Computed values

formula, space group, theory, theoretical band gap [eV]
RuPSe, "P2_1/c, No. 14", HSE, 0.8
Li2Sc2TiS6, "C2/m, No. 12", HSE, 1.7
TiFeC, "P-62m, No. 189", r²SCAN, 0.0
PtGeSb, P21/c, HSE, 0.0
LaFeWO6, "Pc, No. 7", HSE, 3.2
RbSb(SO4)2, "R32, No. 155", HSE, 5.2
Li3Cr2TiS6, "C2/m, No. 12", r²SCAN, 0.2
VOF3, "Pna2_1, No. 33", HSE, 5.1
ZnCr2O6, C2/m, r2SCAN+U, 0.8
C9H10N4O3, "P-1, No. 2", r2SCAN+rVV10, 3.6
Ca2Au3Zn4In, "P-4m2, No. 115", r²SCAN, 0.0
Li2UI6, "P-31m, No. 162", HSE, 2.6
Na3PuBr6, "R3, No. 146", r2SCAN+U, 2.0
Sr3Sn4Sb, "I4/mcm, No. 140", HSE, 0.0
RaCa2Y6O12, "P-6, No. 174", HSE, 4.7
SrPd4SnAs2, "P4/mmm, No. 123", HSE, 0.0